Computed values

At the r2SCAN on r2SCAN+rVV10 geometries level, an isolated slab of 6 cation layers cleaved from bulk rutile TiO2 (P42/mnm) along the (101) plane (2×1 in-plane cell, uptake of 1 H2O per face per 50 Å²) (remark: not checked against measurements; these methods wrongly put other TiO2 phases below rutile) shows an energy relative to bulk rutile (P42/mnm) and isolated H2O at 0 K of 201.4 meV per cation.